Relaxed structures from a DFT study of these cases:
- MoCl5 adsorbed on a full inhibitor layer of butanethiol (bound by BuSH + F* → C4H9S* + HF; 4.2 per nm²) on amorphous HfO2 with 6.7 F per nm²
- the reaction MoCl5 → MoCl4* + Cl* at a full inhibitor layer of butanethiol (bound by BuSH + F* → C4H9S* + HF; 4.2 per nm²) on amorphous HfO2 with 6.7 F per nm²
- the reaction [C4H9S]* + MoCl5 → Cl* + [C4H9S]MoCl4 at a full inhibitor layer of butanethiol (bound by BuSH + F* → C4H9S* + HF; 4.2 per nm²) on amorphous HfO2 with 6.7 F per nm²
- MoCl5 adsorbed on a full inhibitor layer of butanethiol (bound by BuSH + F* → C4H9S* + HF; 4.2 per nm²), less one molecule per cell, on amorphous HfO2 with 6.7 F per nm²
- the reaction [C4H9S]* + MoCl5 → Cl* + [C4H9S]MoCl4 at a full inhibitor layer of butanethiol (bound by BuSH + F* → C4H9S* + HF; 4.2 per nm²), less one molecule per cell, on amorphous HfO2 with 6.7 F per nm²
- the reaction MoCl5 → MoCl4* + Cl* at a full inhibitor layer of butanethiol (bound by BuSH + F* → C4H9S* + HF; 4.2 per nm²), less one molecule per cell, on amorphous HfO2 with 6.7 F per nm²

They can include metastable forms and reference structures, such as a clean host or a free molecule. Learned potentials proposed many of the starting structures, and made any amorphous part.

A slab (C16ClF3H42Hf28O55S4), relaxed in r2SCAN+rVV10 with the first 49 atoms held:
149
Lattice="11.0452 0 0 -0.3012 10.8186 0 0 0 32.5" pbc="T T F"
H 3.936 6.808 6
O 4.147 7.473 6.655
H 0.503 1.544 7.021
H 2.618 3.776 7.005
O 1.034 0.885 7.479
O 1.971 3.436 7.627
H 6.892 8.544 7.691
O 1.544 9.102 7.869
O 9.528 8.735 8.066
Hf 3.057 7.979 8.209
H 4.377 10.627 8.22
O 2.018 6.307 8.3
O 4.565 9.685 8.312
O 6.901 8.257 8.61
Hf -0.088 9.996 8.559
O 10.165 4.413 8.75
Hf 2.333 1.742 8.914
O 4.261 1.958 8.916
Hf 1.026 4.792 8.981
H 6.879 6.044 8.958
O 9.872 0.572 9.287
O 6.962 5.309 9.578
O 7.571 2.533 9.751
Hf 8.725 8.243 9.782
O 1.72 0.124 9.932
Hf 5.617 9.168 10.042
O 1.548 3.061 10.13
Hf 8.717 4.309 10.109
O 3.958 7.954 10.117
Hf 5.618 2.347 10.356
O 9.403 6.454 10.389
O 10.53 9.066 10.431
O 5.564 0.263 10.567
Hf 8.797 1.012 10.78
O 7.66 9.826 10.836
O 0.983 5.385 10.872
O 5.046 4.194 10.951
O 6.887 7.56 10.973
O 9.74 2.813 11.216
Hf 6.206 5.764 11.69
O 1.466 8.172 11.661
Hf 0.733 10.249 11.7
Hf -0.152 6.857 11.828
Hf 0.517 3.438 11.92
O 7.726 4.499 11.956
O 4.279 2.079 12.061
O 6.846 1.814 12.203
Hf 3.387 7.977 12.179
O 5.192 9.052 12.168
O 9.988 0.19 12.241
O 1.022 1.513 12.365
O 4.179 6.135 12.366
Hf 5.145 0.292 12.647
O 10.279 5.048 12.606
O 2.798 10.19 12.558
Hf 7.377 8.706 12.738
Hf 4.057 3.948 12.822
O 9.4 8.124 12.773
O 2.076 4.114 13.216
O 6.841 6.842 13.395
O 6.671 10.453 13.507
Hf 7.434 3.186 13.589
O 5.791 4.346 13.63
O 0.432 9.924 13.714
O 0.359 6.882 13.931
Hf 10.771 1.076 13.982
O -0.065 3.164 14.19
O 2.96 8.111 14.243
O 8.848 1.752 14.253
O 4.429 0.087 14.597
Hf 10.229 5.164 14.589
Hf 10.126 8.587 14.734
O 3.806 2.831 14.753
O 8.26 4.718 14.824
Hf 2.2 10.051 14.755
O 7.926 8.743 14.871
O 6.533 1.889 15.036
Hf 7.936 0.163 15.14
O 1.527 1.238 15.108
Hf 1.852 3.294 15.102
Hf 7.379 6.661 15.294
Hf 1.907 6.84 15.417
O 9.621 10.527 15.358
O 3.401 5.407 15.567
O 9.424 6.841 15.625
O 0.819 5.053 15.767
F 5.695 7.531 15.846
O 0.903 8.625 15.82
Hf 4.82 1.544 15.915
H 9.368 2.533 16.861
F 2.486 3.423 17.105
H 10.881 3.393 17.181
S 3.121 10.577 17.182
F 4.957 3.06 17.316
H 7.502 3.467 17.258
S 6.827 0.34 17.395
Hf 3.998 4.919 17.368
S 6.488 5.606 17.537
C 10.162 2.683 17.599
H 5.527 8.983 17.616
H 0.067 10.573 17.612
H 10.667 1.726 17.735
S 2.676 7.057 17.901
H 9.308 5.178 17.982
C 7.415 4.14 18.111
H 7.195 9.003 18.207
C 6.243 9.54 18.217
H 2.05 1.414 18.281
H 0.339 7.002 18.4
C 2.252 0.356 18.456
H 0.901 9.301 18.46
C 0.667 10.368 18.505
C 8.779 4.508 18.674
C 9.618 3.248 18.905
H 6.807 3.647 18.87
H 1.114 5.475 18.861
C 1.207 6.562 18.9
H 8.932 10.448 18.931
H 2.792 0.275 19.402
H 9.009 2.495 19.417
H 10.454 3.482 19.571
H 8.646 5.064 19.606
H 9.617 8.947 19.564
C 5.74 9.73 19.636
H 4.801 10.292 19.603
Cl 3.713 4.43 19.741
H 4.862 7.77 19.697
C 9.538 10.024 19.738
C -0.131 10.672 19.768
H 0.065 0.937 19.891
H 6.45 10.337 20.209
C 1.329 7.051 20.33
H 1.403 8.144 20.337
C 5.512 8.388 20.324
H 6.463 7.849 20.398
H 0.433 10.325 20.641
H 10.253 6.925 20.697
H 8.997 10.172 20.675
H 2.257 6.666 20.762
H 0.113 5.51 21.204
C 0.14 6.605 21.176
H 3.927 9.058 21.64
C 4.889 8.542 21.705
H 4.714 7.57 22.17
H 5.531 9.125 22.369
C 0.208 7.159 22.592
H 0.202 8.252 22.582
H 1.125 6.838 23.092
H 10.407 6.826 23.195

A molecule (C4Cl4H9MoS, net moment 1 μB), relaxed in r2SCAN+rVV10:
19
C4Cl4H9MoS
C 2.13 0.018 1.93
C 1.151 0.763 1.034
C 1.044 0.13 -0.347
C 0.107 0.858 -1.299
S -1.617 0.943 -0.695
H 2.19 0.474 2.918
H 1.823 -1.022 2.061
H 3.134 0.016 1.501
H 1.459 1.809 0.932
H 0.162 0.779 1.504
H 2.033 0.114 -0.821
H 0.729 -0.913 -0.259
H 0.098 0.408 -2.29
H 0.385 1.913 -1.389
Mo -2.768 -0.96 -0.923
Cl -4.452 0.092 0.268
Cl -1.093 -1.994 -2.156
Cl -2.416 -2.397 0.776
Cl -4.099 -1.031 -2.744

A slab (C16Cl5F4H42Hf28MoO55S4, net moment 1 μB), relaxed in r2SCAN+rVV10 with the first 49 atoms held:
155
Lattice="11.0452 0 0 -0.3012 10.8186 0 0 0 30" pbc="T T F"
H 3.936 6.808 6
O 4.147 7.473 6.655
H 0.503 1.544 7.021
H 2.618 3.776 7.005
O 1.034 0.885 7.479
O 1.971 3.436 7.627
H 6.892 8.544 7.691
O 1.544 9.102 7.87
O 9.528 8.735 8.066
Hf 3.057 7.979 8.209
H 4.377 10.627 8.22
O 2.018 6.307 8.3
O 4.565 9.685 8.312
O 6.901 8.257 8.61
Hf -0.088 9.996 8.559
O 10.165 4.413 8.75
Hf 2.333 1.742 8.914
O 4.261 1.958 8.916
Hf 1.026 4.792 8.981
H 6.879 6.044 8.958
O 9.872 0.572 9.287
O 6.962 5.309 9.578
O 7.571 2.533 9.751
Hf 8.725 8.243 9.782
O 1.72 0.124 9.932
Hf 5.617 9.168 10.042
O 1.548 3.061 10.13
Hf 8.717 4.309 10.109
O 3.958 7.954 10.117
Hf 5.618 2.347 10.356
O 9.403 6.454 10.389
O 10.53 9.066 10.431
O 5.564 0.263 10.567
Hf 8.797 1.012 10.78
O 7.66 9.826 10.836
O 0.983 5.385 10.872
O 5.046 4.194 10.951
O 6.887 7.56 10.973
O 9.74 2.813 11.216
Hf 6.206 5.764 11.69
O 1.466 8.172 11.661
Hf 0.733 10.249 11.7
Hf -0.152 6.857 11.828
Hf 0.517 3.438 11.92
O 7.726 4.499 11.956
O 4.279 2.079 12.061
O 6.846 1.814 12.203
Hf 3.387 7.977 12.179
O 5.192 9.052 12.168
O 9.972 0.191 12.251
O 1.009 1.504 12.353
O 4.171 6.145 12.355
O 10.28 5.039 12.601
O 2.802 10.195 12.58
Hf 5.13 0.31 12.673
Hf 7.361 8.698 12.747
Hf 4.033 3.959 12.802
O 9.389 8.113 12.799
O 2.053 4.135 13.206
O 6.804 6.854 13.417
O 6.66 10.441 13.527
Hf 7.386 3.181 13.598
O 5.778 4.387 13.619
O 0.422 9.908 13.709
O 0.398 6.846 13.911
Hf 10.765 1.077 13.98
O -0.031 3.151 14.215
O 2.989 8.097 14.248
O 8.84 1.799 14.283
O 4.41 0.189 14.628
O 3.805 2.812 14.574
Hf 10.291 5.128 14.582
Hf 10.128 8.606 14.738
Hf 2.212 10.096 14.745
O 8.288 4.747 14.79
O 7.872 8.682 14.929
O 6.471 1.911 15.037
Hf 7.887 0.23 15.142
O 1.541 1.197 15.059
Hf 1.917 3.294 15.127
Hf 7.501 6.625 15.282
O 9.574 10.523 15.33
Hf 1.909 6.848 15.388
O 3.36 5.292 15.528
O 9.5 6.821 15.597
O 0.855 5.027 15.811
O 0.891 8.597 15.805
F 5.449 7.008 15.918
Hf 4.693 1.695 15.988
H 9.848 2.654 16.75
F 5.274 3.592 16.807
F 2.879 2.764 16.906
H 7.979 3.721 17.029
Hf 4.552 5.483 17.049
S 3.173 10.512 17.13
S 6.8 0.347 17.381
H 0.314 3.207 17.501
H 5.538 8.971 17.55
H 0.127 10.543 17.529
H 10.862 1.515 17.627
C 10.5 2.54 17.624
S 7.068 5.816 17.717
S 2.888 7.283 17.8
C 7.828 4.181 18.006
H 7.249 8.989 18.04
H 0.579 6.698 18.112
C 6.289 9.501 18.137
H 9.804 4.987 18.322
H 0.802 9.134 18.277
C 0.674 10.208 18.416
C 2.323 0.075 18.49
H 2.207 1.16 18.509
H 7.094 3.582 18.546
H 1.629 5.419 18.74
C 1.479 6.498 18.705
C 9.112 4.283 18.801
H 8.946 10.349 18.796
C 9.765 2.907 18.906
F 4.123 4.813 18.938
H 8.998 2.155 19.13
H 9.559 8.81 19.416
H 2.543 10.602 19.406
Cl 4.943 1.962 19.464
C 5.876 9.593 19.596
C 9.517 9.887 19.607
H 10.463 2.899 19.745
H 4.858 9.99 19.655
C -0.133 10.484 19.679
H 0.102 0.745 19.845
H 8.891 4.686 19.792
H 5.291 7.527 19.799
H 1.232 8.181 20.009
C 1.346 7.098 20.092
H 6.517 10.314 20.114
Cl 2.051 3.232 20.196
H 10.294 6.638 20.248
H 6.959 7.841 20.229
C 5.943 8.247 20.307
H 8.96 10.04 20.534
H 0.406 10.088 20.546
H 2.267 6.923 20.65
Mo 4.2 3.661 20.853
Cl 6.251 4.625 20.925
C 0.157 6.518 20.851
H 0.302 5.44 20.983
C 5.538 8.359 21.77
H 4.508 8.714 21.865
H 10.812 8.255 22.087
Cl 3.404 5.342 22.245
C -0.037 7.187 22.205
H 5.603 7.395 22.276
H 6.18 9.066 22.301
Cl 4.319 2.277 22.614
H 10.168 6.751 22.747
H 0.856 7.078 22.823

A slab (C16Cl5F4H42Hf28MoO55S4, net moment 1 μB), relaxed in r2SCAN+rVV10 with the first 49 atoms held:
155
Lattice="11.0452 0 0 -0.3012 10.8186 0 0 0 30" pbc="T T F"
H 3.936 6.808 6
O 4.147 7.473 6.655
H 0.503 1.544 7.021
H 2.618 3.776 7.005
O 1.034 0.885 7.479
O 1.971 3.436 7.627
H 6.892 8.544 7.691
O 1.544 9.102 7.87
O 9.528 8.735 8.066
Hf 3.057 7.979 8.209
H 4.377 10.627 8.22
O 2.018 6.307 8.3
O 4.565 9.685 8.312
O 6.901 8.257 8.61
Hf -0.088 9.996 8.559
O 10.165 4.413 8.75
Hf 2.333 1.742 8.914
O 4.261 1.958 8.916
Hf 1.026 4.792 8.981
H 6.879 6.044 8.958
O 9.872 0.572 9.287
O 6.962 5.309 9.578
O 7.571 2.533 9.751
Hf 8.725 8.243 9.782
O 1.72 0.124 9.932
Hf 5.617 9.168 10.042
O 1.548 3.061 10.13
Hf 8.717 4.309 10.109
O 3.958 7.954 10.117
Hf 5.618 2.347 10.356
O 9.403 6.454 10.389
O 10.53 9.066 10.431
O 5.564 0.263 10.567
Hf 8.797 1.012 10.78
O 7.66 9.826 10.836
O 0.983 5.385 10.872
O 5.046 4.194 10.951
O 6.887 7.56 10.973
O 9.74 2.813 11.216
Hf 6.206 5.764 11.69
O 1.466 8.172 11.661
Hf 0.733 10.249 11.7
Hf -0.152 6.857 11.828
Hf 0.517 3.438 11.92
O 7.726 4.499 11.956
O 4.279 2.079 12.061
O 6.846 1.814 12.203
Hf 3.387 7.977 12.179
O 5.192 9.052 12.168
O 9.975 0.188 12.25
O 1.011 1.502 12.349
O 4.171 6.145 12.354
O 10.276 5.042 12.597
O 2.802 10.192 12.582
Hf 5.128 0.309 12.673
Hf 7.362 8.699 12.745
Hf 4.035 3.96 12.801
O 9.391 8.113 12.801
O 2.057 4.14 13.203
O 6.799 6.856 13.414
O 6.661 10.442 13.524
Hf 7.388 3.18 13.597
O 5.779 4.388 13.62
O 0.424 9.908 13.712
O 0.401 6.841 13.915
Hf 10.765 1.078 13.977
O -0.029 3.155 14.191
O 8.84 1.798 14.276
O 2.985 8.093 14.256
O 4.408 0.177 14.63
O 3.808 2.812 14.575
Hf 10.287 5.13 14.578
Hf 10.128 8.608 14.74
O 8.286 4.749 14.789
Hf 2.21 10.091 14.752
O 7.868 8.684 14.927
O 6.47 1.907 15.032
Hf 7.885 0.229 15.139
O 1.541 1.203 15.056
Hf 1.917 3.298 15.122
Hf 7.494 6.626 15.278
O 9.572 10.523 15.327
Hf 1.907 6.839 15.398
O 3.352 5.278 15.535
O 9.494 6.824 15.589
O 0.843 5.014 15.821
O 0.89 8.592 15.812
F 5.436 6.968 15.912
Hf 4.691 1.689 15.981
H 10.126 2.922 16.512
F 5.292 3.552 16.848
F 2.869 2.793 16.911
H 7.944 3.698 17.108
Hf 4.55 5.443 17.062
S 3.139 10.552 17.153
S 6.754 0.327 17.359
H 0.079 1.8 17.442
C 10.233 2.429 17.484
H 5.472 8.959 17.547
H 0.086 10.617 17.499
H 9.369 1.768 17.595
H 9.842 5.279 17.593
S 7.054 5.829 17.708
S 2.932 7.279 17.795
C 7.994 4.295 18.018
H 7.185 8.967 18.029
C 6.23 9.488 18.126
H 0.764 9.22 18.274
C 9.417 4.66 18.392
H 0.672 6.697 18.366
C 0.624 10.296 18.395
C 2.268 0.172 18.479
H 2.156 1.257 18.46
C 10.317 3.451 18.61
H 0.298 3.812 18.697
H 7.484 3.749 18.814
H 8.889 10.287 18.751
C 1.622 6.596 18.9
F 4.161 4.811 18.976
H 1.817 5.536 19.061
H 9.407 5.288 19.288
H 9.602 8.811 19.417
H 2.473 10.731 19.413
Cl 5.121 2.029 19.596
H 10.078 2.971 19.564
C 5.827 9.606 19.585
C 9.483 9.887 19.578
H 4.809 10.004 19.643
C -0.21 10.576 19.641
H 11.003 0.837 19.762
H 5.243 7.546 19.857
H 1.426 8.419 20.02
H 6.471 10.339 20.082
C 1.596 7.358 20.213
H 6.919 7.872 20.244
C 5.905 8.28 20.331
Cl 2.212 3.182 20.44
H 8.909 10.026 20.496
H 0.343 10.244 20.527
H 10.584 6.903 20.659
H 2.574 7.279 20.692
Cl 6.379 4.795 20.932
Mo 4.369 3.741 20.951
C 0.517 6.822 21.147
H 0.692 5.754 21.323
C 5.532 8.443 21.798
H 4.499 8.784 21.903
Cl 3.534 5.455 22.28
H 5.625 7.502 22.341
H 0.299 8.633 22.323
H 6.176 9.181 22.282
C 0.495 7.568 22.474
Cl 4.624 2.453 22.768
H 1.454 7.475 22.986
H 10.768 7.178 23.138

A slab (C16Cl5F4H42Hf28MoO55S4, net moment 1 μB), relaxed in r2SCAN+rVV10 with the first 49 atoms held:
155
Lattice="11.0452 0 0 -0.3012 10.8186 0 0 0 30" pbc="T T F"
H 3.936 6.808 6
O 4.147 7.473 6.655
H 0.503 1.544 7.021
H 2.618 3.776 7.005
O 1.034 0.885 7.479
O 1.971 3.436 7.627
H 6.892 8.544 7.691
O 1.544 9.102 7.87
O 9.528 8.735 8.066
Hf 3.057 7.979 8.209
H 4.377 10.627 8.22
O 2.018 6.307 8.3
O 4.565 9.685 8.312
O 6.901 8.257 8.61
Hf -0.088 9.996 8.559
O 10.165 4.413 8.75
Hf 2.333 1.742 8.914
O 4.261 1.958 8.916
Hf 1.026 4.792 8.981
H 6.879 6.044 8.958
O 9.872 0.572 9.287
O 6.962 5.309 9.578
O 7.571 2.533 9.751
Hf 8.725 8.243 9.782
O 1.72 0.124 9.932
Hf 5.617 9.168 10.042
O 1.548 3.061 10.13
Hf 8.717 4.309 10.109
O 3.958 7.954 10.117
Hf 5.618 2.347 10.356
O 9.403 6.454 10.389
O 10.53 9.066 10.431
O 5.564 0.263 10.567
Hf 8.797 1.012 10.78
O 7.66 9.826 10.836
O 0.983 5.385 10.872
O 5.046 4.194 10.951
O 6.887 7.56 10.973
O 9.74 2.813 11.216
Hf 6.206 5.764 11.69
O 1.466 8.172 11.661
Hf 0.733 10.249 11.7
Hf -0.152 6.857 11.828
Hf 0.517 3.438 11.92
O 7.726 4.499 11.956
O 4.279 2.079 12.061
O 6.846 1.814 12.203
Hf 3.387 7.977 12.179
O 5.192 9.052 12.168
O 9.976 0.189 12.249
O 1.01 1.504 12.355
O 4.172 6.147 12.356
O 10.281 5.041 12.602
O 2.803 10.192 12.579
Hf 5.135 0.311 12.668
Hf 7.364 8.697 12.75
Hf 4.031 3.962 12.799
O 9.39 8.113 12.802
O 2.05 4.137 13.203
O 6.807 6.85 13.415
O 6.663 10.442 13.532
Hf 7.383 3.182 13.596
O 5.775 4.39 13.619
O 0.423 9.903 13.712
O 0.402 6.847 13.92
Hf 10.763 1.074 13.981
O -0.034 3.148 14.214
O 8.834 1.796 14.274
O 2.979 8.094 14.256
O 4.414 0.187 14.618
O 3.801 2.815 14.566
Hf 10.291 5.126 14.582
Hf 10.126 8.609 14.744
Hf 2.219 10.097 14.745
O 8.291 4.743 14.787
O 7.871 8.675 14.931
O 6.463 1.918 15.032
Hf 7.876 0.243 15.149
O 1.546 1.194 15.056
Hf 1.913 3.297 15.121
Hf 7.507 6.619 15.281
O 9.562 10.521 15.322
Hf 1.897 6.856 15.405
O 3.354 5.294 15.511
O 9.503 6.818 15.596
O 0.848 5.014 15.816
O 0.882 8.608 15.832
F 5.452 7.001 15.911
Hf 4.674 1.689 15.973
H 9.648 2.417 16.705
F 5.253 3.565 16.827
F 2.873 2.766 16.901
H 7.862 3.641 17.01
Hf 4.56 5.477 17.022
S 3.131 10.526 17.15
S 6.749 0.362 17.383
H 0.201 2.782 17.382
H 5.434 9.007 17.434
H 10.536 1.175 17.587
C 10.309 2.241 17.562
S 7.082 5.786 17.704
S 2.877 7.235 17.83
H 7.166 8.938 17.844
H 0.925 10.2 17.943
C 7.792 4.119 17.987
H 0.753 6.058 17.976
C 6.224 9.465 18.028
H 1.709 1.086 18.063
H 9.837 4.787 18.184
C 2.025 0.062 18.255
H 7.056 3.576 18.581
C 9.118 4.152 18.716
C 1.46 6.435 18.72
C 9.68 2.737 18.856
F 4.236 4.778 18.923
H 0.435 8.286 19.087
H 8.877 2.059 19.165
H 1.857 5.58 19.264
C 5.882 9.44 19.505
H 10.429 2.723 19.652
H 8.966 4.596 19.701
H 9.855 6.601 19.724
C 0.795 7.424 19.658
H 4.972 10.026 19.673
C 2.083 10.686 19.716
H 5.636 8.401 19.766
Cl 5.267 2.226 19.929
H 2.518 9.692 19.86
H 3.154 0.592 19.995
H 7.584 0.136 20.107
H 7.89 9.31 20.243
H 0.719 1.019 20.439
Cl 2.186 3.349 20.442
C 10.684 6.773 20.416
H 1.536 7.796 20.369
C 7.004 9.937 20.404
H 0.113 10.115 20.368
C 1.174 0.041 20.625
H -0.041 5.787 20.774
Mo 4.324 4.068 20.962
Cl 6.415 5.044 21.011
H 9.845 8.586 21.274
Cl 3.493 6.167 21.463
C 10.199 7.605 21.596
C 6.614 9.92 21.875
H 9.373 7.11 22.111
H 5.759 10.579 22.053
C 1.248 10.739 22.095
H 6.332 8.914 22.195
H -0.042 7.764 22.319
H 1.723 9.776 22.299
H 2.257 0.705 22.376
H 7.434 10.26 22.511
H 0.675 0.007 22.744
Cl 4.324 3.207 23.007

A slab (C16F4H42Hf28O55S4), relaxed in r2SCAN+rVV10 with the first 49 atoms held:
149
Lattice="11.0452 0 0 -0.3012 10.8186 0 0 0 30" pbc="T T F"
H 3.936 6.808 6
O 4.147 7.473 6.655
H 0.503 1.544 7.021
H 2.618 3.776 7.005
O 1.034 0.885 7.479
O 1.971 3.436 7.627
H 6.892 8.544 7.691
O 1.544 9.102 7.87
O 9.528 8.735 8.066
Hf 3.057 7.979 8.209
H 4.377 10.627 8.22
O 2.018 6.307 8.3
O 4.565 9.685 8.312
O 6.901 8.257 8.61
Hf -0.088 9.996 8.559
O 10.165 4.413 8.75
Hf 2.333 1.742 8.914
O 4.261 1.958 8.916
Hf 1.026 4.792 8.981
H 6.879 6.044 8.958
O 9.872 0.572 9.287
O 6.962 5.309 9.578
O 7.571 2.533 9.751
Hf 8.725 8.243 9.782
O 1.72 0.124 9.932
Hf 5.617 9.168 10.042
O 1.548 3.061 10.13
Hf 8.717 4.309 10.109
O 3.958 7.954 10.117
Hf 5.618 2.347 10.356
O 9.403 6.454 10.389
O 10.53 9.066 10.431
O 5.564 0.263 10.567
Hf 8.797 1.012 10.78
O 7.66 9.826 10.836
O 0.983 5.385 10.872
O 5.046 4.194 10.951
O 6.887 7.56 10.973
O 9.74 2.813 11.216
Hf 6.206 5.764 11.69
O 1.466 8.172 11.661
Hf 0.733 10.249 11.7
Hf -0.152 6.857 11.828
Hf 0.517 3.438 11.92
O 7.726 4.499 11.956
O 4.279 2.079 12.061
O 6.846 1.814 12.203
Hf 3.387 7.977 12.179
O 5.192 9.052 12.168
O 9.976 0.195 12.251
O 1.011 1.505 12.357
O 4.175 6.148 12.354
O 10.279 5.04 12.606
O 2.799 10.189 12.579
Hf 5.147 0.315 12.668
Hf 4.028 3.965 12.793
O 9.391 8.116 12.803
Hf 7.367 8.694 12.75
O 2.045 4.143 13.198
O 6.817 6.846 13.416
O 6.674 10.44 13.526
Hf 7.384 3.185 13.594
O 5.773 4.387 13.614
O 0.417 9.903 13.711
O 0.391 6.847 13.927
Hf 10.77 1.076 13.986
O -0.031 3.152 14.223
O 8.839 1.8 14.285
O 2.969 8.084 14.255
O 3.793 2.804 14.542
O 4.419 0.162 14.612
Hf 10.274 5.129 14.589
Hf 10.123 8.607 14.75
Hf 2.214 10.088 14.738
O 8.274 4.739 14.812
O 7.863 8.677 14.938
O 6.454 1.89 14.987
Hf 7.877 0.248 15.148
O 1.549 1.194 15.061
Hf 1.916 3.32 15.121
Hf 7.484 6.624 15.294
O 9.562 10.525 15.33
Hf 1.892 6.846 15.413
O 3.306 5.254 15.507
O 9.488 6.82 15.605
O 0.818 5.02 15.838
O 0.878 8.611 15.834
Hf 4.672 1.688 15.938
F 5.456 6.985 15.889
F 5.347 3.542 16.734
H 9.573 2.485 16.826
F 2.904 2.74 16.882
Hf 4.54 5.413 17.032
S 3.162 10.517 17.136
H 7.808 3.67 17.181
S 6.783 0.435 17.415
H 0.158 2.885 17.387
C 10.283 2.352 17.649
H 5.406 9.121 17.626
H 10.512 1.288 17.712
H 7.175 8.972 17.701
S 7.036 5.849 17.771
S 2.916 7.26 17.816
H 1.666 1.036 17.944
C 7.765 4.21 18.127
C 6.312 9.537 18.064
H 1.033 10.119 18.077
H 9.795 4.931 18.2
H 0.759 6.225 18.187
C 2.083 0.079 18.252
F 4.039 4.636 18.718
H 7.054 3.69 18.772
C 9.123 4.299 18.794
C 1.613 6.437 18.835
C 9.731 2.906 18.956
H 2.02 5.49 19.19
H 8.968 2.227 19.351
H 0.93 8.328 19.589
C 6.257 9.489 19.579
C 2.517 0.112 19.706
H 10.531 2.943 19.701
H 3.297 0.871 19.838
H 9.013 4.783 19.767
H 8.167 0.051 19.924
H 5.984 8.465 19.86
H 8.354 9.184 19.907
H 5.446 10.137 19.931
C 1.199 7.342 19.982
H 2.665 9.969 19.976
H 10.2 6.709 20.085
C 7.568 9.868 20.253
H 0.956 1.416 20.392
H 0.223 10.539 20.421
C 1.343 0.42 20.63
H 2.053 7.495 20.651
C 0.016 6.775 20.758
H 0.239 5.75 21.074
H 10.458 8.647 21.668
C 7.476 9.827 21.772
C 10.702 7.625 21.968
C 1.723 0.349 22.102
H 7.221 8.824 22.122
H 6.703 10.509 22.132
H 8.418 10.114 22.242
H 2.517 1.062 22.333
H 1.785 10.17 22.362
H 9.838 7.222 22.499
H 0.874 0.573 22.749
H 0.49 7.679 22.672

A slab (C16F4H42Hf28O55S4), relaxed in r2SCAN+rVV10 with the first 49 atoms held:
149
Lattice="11.0452 0 0 -0.3012 10.8186 0 0 0 30" pbc="T T F"
H 3.936 6.808 6
O 4.147 7.473 6.655
H 0.503 1.544 7.021
H 2.618 3.776 7.005
O 1.034 0.885 7.479
O 1.971 3.436 7.627
H 6.892 8.544 7.691
O 1.544 9.102 7.87
O 9.528 8.735 8.066
Hf 3.057 7.979 8.209
H 4.377 10.627 8.22
O 2.018 6.307 8.3
O 4.565 9.685 8.312
O 6.901 8.257 8.61
Hf -0.088 9.996 8.559
O 10.165 4.413 8.75
Hf 2.333 1.742 8.914
O 4.261 1.958 8.916
Hf 1.026 4.792 8.981
H 6.879 6.044 8.958
O 9.872 0.572 9.287
O 6.962 5.309 9.578
O 7.571 2.533 9.751
Hf 8.725 8.243 9.782
O 1.72 0.124 9.932
Hf 5.617 9.168 10.042
O 1.548 3.061 10.13
Hf 8.717 4.309 10.109
O 3.958 7.954 10.117
Hf 5.618 2.347 10.356
O 9.403 6.454 10.389
O 10.53 9.066 10.431
O 5.564 0.263 10.567
Hf 8.797 1.012 10.78
O 7.66 9.826 10.836
O 0.983 5.385 10.872
O 5.046 4.194 10.951
O 6.887 7.56 10.973
O 9.74 2.813 11.216
Hf 6.206 5.764 11.69
O 1.466 8.172 11.661
Hf 0.733 10.249 11.7
Hf -0.152 6.857 11.828
Hf 0.517 3.438 11.92
O 7.726 4.499 11.956
O 4.279 2.079 12.061
O 6.846 1.814 12.203
Hf 3.387 7.977 12.179
O 5.192 9.052 12.168
O 9.97 0.193 12.255
O 1.008 1.503 12.355
O 4.174 6.146 12.354
O 10.275 5.04 12.6
O 2.796 10.192 12.585
Hf 5.136 0.313 12.676
Hf 7.365 8.696 12.747
Hf 4.032 3.964 12.796
O 9.391 8.115 12.805
O 2.049 4.141 13.197
O 6.817 6.849 13.413
O 6.67 10.44 13.526
Hf 7.386 3.182 13.595
O 5.776 4.386 13.62
O 0.416 9.906 13.712
O 0.396 6.839 13.915
Hf 10.764 1.076 13.985
O -0.031 3.153 14.208
O 8.837 1.796 14.296
O 2.98 8.085 14.251
O 3.797 2.797 14.544
O 4.408 0.144 14.633
Hf 10.278 5.128 14.582
Hf 10.124 8.607 14.745
O 8.28 4.741 14.808
Hf 2.2 10.084 14.754
O 7.865 8.683 14.938
O 6.448 1.877 14.976
Hf 7.875 0.237 15.15
O 1.541 1.196 15.061
Hf 1.919 3.312 15.118
Hf 7.492 6.627 15.288
O 9.566 10.524 15.339
Hf 1.906 6.829 15.39
O 3.319 5.239 15.499
O 9.496 6.823 15.596
O 0.826 5.014 15.832
O 0.89 8.593 15.812
Hf 4.677 1.683 15.948
F 5.462 6.968 15.881
H 10.277 2.941 16.669
F 5.378 3.516 16.773
F 2.905 2.756 16.885
Hf 4.561 5.39 17.019
S 3.152 10.553 17.162
H 7.889 3.694 17.332
S 6.762 0.464 17.412
C 10.241 2.435 17.64
H 9.874 5.232 17.644
H 5.49 9.094 17.643
H 0.123 10.48 17.599
H 0.039 1.746 17.684
H 9.326 1.838 17.652
S 7.049 5.888 17.761
S 2.972 7.282 17.757
C 7.982 4.371 18.181
H 7.19 9.122 18.16
C 6.234 9.648 18.215
H 0.907 9.128 18.364
C 2.304 0.15 18.519
H 2.129 1.227 18.485
C 9.434 4.695 18.493
H 0.742 6.861 18.52
C 0.7 10.193 18.484
F 4.012 4.668 18.713
H 1.752 5.414 18.703
C 10.273 3.45 18.778
C 1.72 6.493 18.848
H 8.975 10.307 18.817
H 0.26 3.767 18.954
H 7.479 3.913 19.035
H 9.478 5.382 19.344
H 9.587 8.746 19.376
H 2.547 10.748 19.442
C 9.531 9.812 19.619
H 9.933 2.975 19.705
C 5.789 9.81 19.657
H 4.808 10.297 19.668
C -0.126 10.42 19.745
H 5.088 7.784 19.802
H 0.089 0.676 19.945
H 6.478 10.482 20.181
C 1.981 6.863 20.296
H 2.057 7.953 20.387
H 6.711 8.019 20.414
C 5.713 8.47 20.382
H 8.951 9.915 20.538
H 2.951 6.452 20.596
H 0.402 9.991 20.605
H -0.076 6.783 20.926
H 0.787 5.262 21.101
C 0.886 6.347 21.224
C 5.153 8.609 21.791
H 4.143 9.026 21.77
H 5.102 7.643 22.297
H 5.772 9.273 22.399
C 1.17 6.678 22.683
H 1.247 7.759 22.828
H 2.114 6.234 23.007
H 0.382 6.307 23.34
